Simulation summary

With HSE06, we obtain for wurtzite-type Al0.75Sc0.25N containing 8.33 at.% substitutional arsenic on an anion basis (zero pressure, one Al36Sc12N44As4 SQS) (remark: not checked against measurements) a lattice constant a of 3.301 Å and a lattice constant c of 5.051 Å.
Calculations on the reaction NbCl5(g) + 2 SiCl4(g) + 13/2 H2(g) → NbSi2(s) + 13 HCl(g) with ωB97M(2) with measured sublimation enthalpies and rev-vdW-DF2's formation energy of the solid (remark: the same calculation in ωB97M-V missed its lab check) yield a reaction enthalpy at 298 K of 6.80 eV.
Calculations on an O atom (bonded to 2 In and 1 Zn; 3.99 Å from the defect) at interstitial H (charge -1; as H on metal; nearest metals Zn at 1.7 Å, In at 2.0 Å, Ga at 2.7 Å, In at 3.2 Å and In at 3.3 Å) in amorphous indium gallium zinc oxide with an atomic ratio of In:Ga:Zn = 2:1:1 with r2SCAN (remark: such values missed their lab check; a learned potential made the glass; usually not the lowest form at this charge; the sign means little, as η is near 1) yield a quadrupole coupling C_Q of ¹⁷O of 4.96 MHz and a field-gradient asymmetry η of 0.94.
Calculations on Ia-3 In2O3 with 9.5×10²⁰ Ta atoms/cm³ occupying 3.12% of the In positions (neutral dopant in a periodic supercell, site coordinated by 6 O, undoped r2SCAN lattice parameters, site symmetry 2, without SOC) with r2SCAN (remark: not checked against measurements; another form is close in energy, and other methods may prefer it) yield a shift on doping of the lowest level into which the valence band edge splits of -0.296 eV, a spectral weight of the lowest level into which the valence band edge splits of 8 %, a shift on doping of the second-lowest level into which the valence band edge splits of -0.060 eV and a spectral weight of the second-lowest level into which the valence band edge splits of 82 %.
With rev-vdW-DF2, we obtain for solid Ti(C14H18Si2)(NEt2)2 (C14H18Si2 has SMILES C[Si]1(C)c2ccc[c-]2[Si](C)(C)c2ccc[c-]21) (molecular crystal, space group P21/c, Z = 4 in the primitive cell, hypothetical structure based on the Zr analogue) (remark: this method missed its lab check on differences between like compounds; the molecule's bonding changes as it leaves the crystal; this functional's sublimation energies depend on the pseudopotentials) a static sublimation energy (no vibrations) of 120.0 kJ/mol, a sublimation enthalpy at 298 K (estimated as the static energy minus 2RT) of 115.1 kJ/mol, an energy to separate the crystal into unrelaxed molecules of 154.5 kJ/mol and an energy change of a free molecule on relaxing from its shape in the crystal of -34.4 kJ/mol.
With rev-vdW-DF2, we obtain for *CH3OH → *CH3O + *H over Co(0001) a O-H distance in the transition state (breaking bond) of 1.30 Å, a magnitude of the transition state's imaginary frequency (rigid slab) of 1260 cm-1, a net Bader charge on the adsorbate in the transition state of -0.35 e and a zero-point correction to the forward barrier of -0.21 eV.
With transition-state theory on HSE06-D3(BJ)//r2SCAN+rVV10, we obtain for the etch step (*Si)SiHF2 + HF(g) → *SiH + SiHF3(g) (HF breaking the last Si-Si back bond) on Si(111), with one H on each top Si atom (1.15 nm² cell) (remark: r2SCAN+rVV10 missed its lab check on barriers) a log10 of the rate of crossing the barrier in s⁻¹ (from the gas at 1 Torr, per free site, 25 °C) of -18.3, a log10 of the rate of crossing the barrier in s⁻¹ (from the gas at 1 Torr, per free site, 250 °C) of -9.4, a log10 of the rate of crossing the barrier in s⁻¹ (from the gas at 1 Torr, per free site, 600 °C) of -4.6, a log10 of the rate constant of crossing the barrier in s⁻¹ (from the adsorbed state, 25 °C) of -12.7 and a log10 of the rate constant of crossing the barrier in s⁻¹ (from the adsorbed state, 250 °C) of -2.4.
Calculations on detachment of the C(CH2)CHCHCHCH ring from Ir(cyclo[C(CH2)CHCHCHCH])* on Ir(111), with both the ring and Ir remaining adsorbed with RPBE//rev-vdW-DF2 (remark: this method puts whole depositions too far uphill) yield a reaction energy (each species adsorbed separately) of 0.63 eV.
Calculations on CoP2 in P21/c with rev-vdW-DF2 (remark: not checked against measurements) yield a harmonic free energy of formation at 200 °C (from solid Co and black phosphorus) of -0.552 eV/atom, a harmonic free energy of formation at 300 °C (from solid Co and black phosphorus) of -0.545 eV/atom and a harmonic free energy of formation at 400 °C (from solid Co and black phosphorus) of -0.538 eV/atom.
Calculations on Ti2Ni-type RhHf2 (structure optimized with r2SCAN) with HSE06 yield a product ρλ of resistivity and mean free path (constant mean free path) of 22.5 ×10⁻¹⁶ Ω m².
Calculations on Ruddlesden-Popper Sr3Ti2O7 with 4 Ba for Sr in 2 formula units (lowest arrangement found, stress-free, space group Fmm2, the ideal Ruddlesden-Popper cell's axes a ≤ b, single domain at 0 K and fixed strain) with r2SCAN+rVV10 with PBEsol's Born charges and ε∞ (remark: this method missed its lab check; functionals disagree over twofold along one direction; functionals disagree on whether it's polar; the cell is polar, so this may be a frozen ferroelectric's response) yield a mean static permittivity of 118, a static permittivity along a of 164, a static permittivity along b of 164 and a static permittivity along c of 27.4.
Calculations on Mo(NtBu)2(NMe2)2 adsorbed on TiN(111), with a full layer of O in the places of the next N (intact molecule, surface coverage 0.68 nm^-2) with vdW-DF2 (remark: an idealized termination; a bond of the surface opens) yield a shortest bond from adsorbate N to surface Ti of 2.11 Å.